Computed values

Crystal & Space group & Functional & net magnetic moment μ [μ_B/atom] \\
\hline
Al5 Sb1 Te2 & I-42m, no. 121 & r2SCAN+rVV10 & 0.00 \\